{"formula": "monoclinic intermetallic Mg2CuGa", "sg": "P21/m", "xc": "r²SCAN", "bare intraband plasma frequency ħω_p [eV]": 6.38, "minimum unscreened plasma energy over polarizations [eV]": 5.42, "lowest volume plasmon energy Ep [eV]": 12.99, "−Re(ε)/Im(ε) at a wavelength of 633 nm": 0.46, "solar absorptance of an opaque sample [%]": 27, "visible transmittance T_vis at a film thickness of 10 nm [%]": 16}
{"formula": "tetragonal SrAg2GaS4 (strontium silver gallium sulfide)", "sg": "I-42m", "xc": "r²SCAN", "bare intraband plasma frequency ħω_p [eV]": 2.16, "minimum unscreened plasma energy over polarizations [eV]": 1.56, "lowest volume plasmon energy Ep [eV]": 1.20, "optical transparency window width ΔE above the plasmon [eV]": 0.00, "solar absorptance of an opaque sample [%]": 78, "visible transmittance T_vis at a film thickness of 10 nm [%]": 78}